r2SCAN+rVV10 run on zirconium vanadium telluride ZrVTe4 [P2/m] finished: E_form = -0.77 eV/atom
r²SCAN run on iron beryllium silicide FeBeSi [P6_3/mmc] finished: ρ = 5.19 g/cm³, cohesive energy of the solid = 4.40 eV/atom, density of states at the Fermi energy = 0.259 per eV per atom [measured: FeBeSi (Γ): density 5.13 g/cm³]
r2SCAN+rVV10 run on niobium selenide Nb2Se5 [R-3m] finished: calculated energy band gap = 0.00 eV
r²SCAN run on nickel cobalt oxide NiCoO2 [R-3m] finished: bulk modulus B = 208 GPa
r2SCAN+rVV10 run on Au4S [P21/c] finished: E_form = 0.01 eV/atom
r2SCAN+rVV10 run on Hf3S5 [P21] finished: ρ = 6.99 g/cm³, signed distance to the hull of all other phases (positive above) = 8 meV per atom, cohesive energy of the solid = 6.22 eV/atom, density of states at the Fermi energy = 0.40 per eV per atom
derived from DFT (r2SCAN) run on ZnGe2(NH3)2(CH3)2SeS3 [P1], start: r²SCAN finished: r2SCAN mean-field band gap underlying one-shot GW = 2.95 eV
r²SCAN run on GaSi3 [P-3m1] finished: V/N = 20.4 Å³/atom